Computed values

Cs1 Ge3 O9 Ta1 in P-6c2, No. 188
functional: r²SCAN
calculated bandgap energy: 4.3 eV

Mn5 O12 Ti1 in C2/m, No. 12
functional: r2SCAN+U+rVV10
Ti local moment: 0.03 μB

Dy1 Ga2 Ni1 in Cmcm, No. 63
functional: r²SCAN
EFG tensor eigenvalue V_zz for Ni: 3.30 ×10²¹ V/m²
asymmetry parameter of the electric field gradient at Ni: 0.59
magnitude of the Ni quadrupole coupling constant: 12.9 MHz
Ni NQR frequency ν_NQR (highest line): 6.83 MHz
EFG tensor eigenvalue V_zz for Ga: 6.52 ×10²¹ V/m²
asymmetry parameter of the electric field gradient at Ga: 0.09

TiCu2P2 in P-3m1
functional: r²SCAN
formation energy: -0.6 eV atom⁻¹

Mg2 Pa1 Se6 Tl3 in C2/m, No. 12
functional: r2SCAN+rVV10
hull distance: 0.0 meV atom⁻¹
atomization energy per atom: 3.96 eV atom⁻¹
calculated density: 7.08 g/cc
ΔH_f (incl. SOC): -1.113 eV atom⁻¹

Rb2MgCdCl6 in R-3m
functional: HSE06
calculated E_g^dir: 5.10 eV
calculated fundamental gap including spin–orbit effects: 5.09 eV

C3 Mo4 Zn3 Zr2 in C2/c, No. 15
functional: r²SCAN
ω_p: 2.29 eV
r.m.s. Fermi speed: 2.41 ×10⁵ m/s
ρ_0λ product: 24.0 ×10⁻¹⁶ Ω m²
ω_p,min: 2.05 eV
largest principal value of ω_p: 2.49 eV
resistivity scaling figure of merit ρλ for the best axis: 20.8 ×10⁻¹⁶ Ω m²

Ag1 Cu2 in I4/mmm, No. 139
functional: r²SCAN
mean Cu Bader volume: 11.7 Å^3
mean Ag Bader volume: 16.8 Å^3

ZrCo2Sn2 in Pmmn
functional: r²SCAN
shear modulus G: 59.8 GPa
modulus of elasticity: 155 GPa
Poisson's ratio σ: 0.29
calculated density: 8.38 g/cc
bulk modulus: 125 GPa
universal anisotropy index (5G_V/G_R + K_V/K_R − 6): 0.31

C12H12N2S2 in P21/c
functional: r2SCAN+rVV10
C–H nearest-neighbor distance: 1.08 angstrom
C–N nearest-neighbor distance: 1.33 angstrom
smallest carbon–carbon separation d_min: 1.39 angstrom
C–S nearest-neighbor distance: 1.74 angstrom

Ca3 O6 W1 in C2/m, No. 12
functional: r²SCAN
valence-band hole effective mass at an angle of 23° to the reciprocal axis c*: 5.8 m_0
hole mass m_h at 3 degrees from [10−1]: 6.8 m_0
hole eff. mass (b direction): 9.2 m_0

CaYb2O4 in Pnma
functional: r²SCAN
elastic modulus c11: 169 GPa
elastic modulus c12: 77.0 GPa
elastic modulus c13: 46.7 GPa
elastic modulus c22: 304 GPa
elastic modulus c23: 83.6 GPa
elastic modulus c33: 237 GPa